Crystal	Case	Theory	Remark	Result
low-density amorphous InGaZnO4 (5.53 g/cm³)	Ga atom (bonded to 4 O; 3.85 Å from the defect) (the higher in coupling of 2 such) at interstitial H (charge -1; as a hydroxyl; nearest metals Ga at 2.4 Å, Ga at 2.5 Å, Zn at 2.5 Å, Zn at 2.7 Å and In at 2.9 Å)	HSE06 on r2SCAN geometries	such values missed their lab check; a learned potential made the glass; metals trap two of the electrons, and in HSE06 such forms are almost never as stable as charge +1; includes a lasting rearrangement of the glass	C_Q (e²qQ/h) of ⁷¹Ga 14.7 MHz
a-InGaZnO (In:Ga:Zn = 1:3:2)	Ga atom (neighbours O at 1.88, 1.89 and 1.90 Å; H at 1.54 Å; nearest metal Ga at 3.01 Å; 1.54 Å from the defect) at an O vacancy holding two H (charge 0; as two H on metals; the missing O was bonded to 1 In, 1 Ga and 2 Zn; nearest metals Zn at 1.7 Å, Ga at 1.9 Å, Zn at 2.3 Å, In at 2.4 Å and Zn at 3.5 Å)	r2SCAN	such values missed their lab check; a learned potential made the glass; the sign means little, as η is near 1	C_Q (e²qQ/h) of ⁷¹Ga -28.4 MHz; electric-field-gradient (EFG) asymmetry η 0.96
Ga2O3 in the amorphous phase	Ga atom (bonded to 4 O; 3.27 Å from the defect) at interstitial H (charge -1; as a hydroxyl; nearest metals Ga at 2.2 Å, Ga at 2.7 Å, Ga at 3.0 Å, Ga at 3.2 Å and Ga at 3.3 Å)	r2SCAN	such values missed their lab check; a learned potential made the glass; metals trap two of the electrons, and in HSE06 such forms are almost never as stable as charge +1; includes a lasting rearrangement of the glass	C_Q (e²qQ/h) of ⁷¹Ga -16.6 MHz; electric-field-gradient (EFG) asymmetry η 0.46
gallium zinc oxide (amorphous, 5 Ga per 1 Zn)	Ga atom (bonded to 5 O; to 4 O without the defect; 2.41 Å from the defect) at interstitial H (charge -1; as a hydroxyl; nearest metals Ga at 2.3 Å, Ga at 2.4 Å, Ga at 2.4 Å, Ga at 2.9 Å and Ga at 3.0 Å)	r2SCAN	such values missed their lab check; a learned potential made the glass; metals trap two of the electrons, and in HSE06 such forms are almost never as stable as charge +1	C_Q (e²qQ/h) of ⁷¹Ga 9.2 MHz; electric-field-gradient (EFG) asymmetry η 0.75
indium gallium oxide (amorphous, 1 In per 5 Ga)	Ga atom (neighbours O at 1.80, 1.85 and 1.93 Å; H at 1.59 Å; nearest metal Ga at 2.72 Å; 1.59 Å from the defect) at an O vacancy holding one H (charge +1; as H on metal; the missing O was bonded to 3 Ga; nearest metals Ga at 1.8 Å, Ga at 2.2 Å, Ga at 2.3 Å, Ga at 2.8 Å and Ga at 3.4 Å)	HSE06 on r2SCAN geometries	such values missed their lab check; a learned potential made the glass	C_Q (e²qQ/h) of ⁷¹Ga -23.6 MHz; electric-field-gradient (EFG) asymmetry η 0.70
a-InGaZnO (In:Ga:Zn = 10:1:1)	Ga atom (bonded to 5 O; 3.70 Å from the defect) at interstitial H (charge -1; as a hydroxyl; nearest metals In at 2.6 Å, In at 2.7 Å, In at 2.7 Å, In at 2.8 Å and In at 2.9 Å)	LAK on r2SCAN geometries	such values missed their lab check; a learned potential made the glass; it may ionize in a larger cell; metals trap two of the electrons, and in HSE06 such forms are almost never as stable as charge +1	C_Q (e²qQ/h) of ⁷¹Ga 15.1 MHz
a-InGaZnO (In:Ga:Zn = 1:4:1)	Ga atom (bonded to 4 O; 3.34 Å from the defect) at an O vacancy holding one H (charge +1; as H on metal; the missing O was bonded to 1 In and 2 Ga; nearest metals Ga at 1.9 Å, In at 2.5 Å, Ga at 2.9 Å, Ga at 2.9 Å and Ga at 3.3 Å)	r2SCAN	such values missed their lab check; a learned potential made the glass	C_Q (e²qQ/h) of ⁷¹Ga 16.0 MHz; electric-field-gradient (EFG) asymmetry η 0.76